First-principles data

r²SCAN and HSE06 run on Gd5Y11O24 in P1 finished: longitudinal e_max = 0.04 C m⁻², largest longitudinal piezoelectric charge coefficient = 0.2 pC/N, maximum shear piezoelectric response d_shear = 0.2 pC/N, magnitude of the hydrostatic piezoelectric coefficient dh = 0.2 pC/N, longitudinal piezoelectric g constant maximised over direction = 1.5 mV m/N, largest squared electromechanical coupling coefficient for thickness vibration = 0.0 %
r²SCAN+rVV10 run on GeAs4Te7 in P-3m1 (remark: has imaginary modes) finished: frequency of the most unstable phonon mode = -57 cm⁻¹, maximum phonon frequency = 203 cm⁻¹
r2SCAN run on yttrium manganese sulfide Y2MnS4 in Fd-3m finished: Y phonon band center = 149 cm⁻¹, Mn phonon band center = 149 cm⁻¹, S phonon band center = 228 cm⁻¹
r2SCAN run on ordered Sc0.25Ga0.75N in Cm finished: maximum phonon frequency = 742 cm⁻¹, ωLO,max at Γ = 739 cm⁻¹, centroid of the phonon DOS = 404 cm⁻¹, Debye temperature θD from the average phonon frequency = 774 K, largest frequency gap in the phonon band structure = 106 cm⁻¹, phonon zero-point energy EZP = 75.0 meV/atom
r2SCAN run on barium yttrium tungsten oxide Ba6Y2W3O18 in R-3m finished: rms vibrational amplitude of barium along a single axis at T = 0 K = 0.038 Å, rms vibrational amplitude of yttrium along a single axis at T = 0 K = 0.033 Å, rms vibrational amplitude of tungsten along a single axis at T = 0 K = 0.027 Å, rms vibrational amplitude of oxygen along a single axis at T = 0 K = 0.063 Å
r²SCAN+U run on potassium cobalt oxide K4CoO4 in P42/nmc, at 300 K finished: lattice heat conductivity = 1.5 W/(m·K), isotopically pure lattice thermal conductivity = 1.5 W/(m·K), lattice thermal conductivity at a grain size of 100 nm = 1.3 W/(m·K), lattice component of thermal diffusivity = 0.74 mm²/s, ρc_v = 2.04 MJ/(m³ K), Cv-weighted anharmonic phonon linewidth as % of frequency = 5.7
HSE06 + spin-orbit coupling run on ordered Mg0.5Cd0.5Te in P3m1, holes finished: peak relaxation-time-normalized power factor at 300 K with S at least 100 μV K⁻¹ in absolute value = 5.3 ×10¹⁰ W/(m K² s)
r2SCAN run on lanthanum yttrium sulfide in Pnma, at 300 K finished: cubic anharmonicity of the forces at classical thermal amplitudes as a percentage of the harmonic term = 15, 4ph percentage of the scattering rate of heat-carrying modes = 5, percentage of κ_lat carried by phonon coherences = 8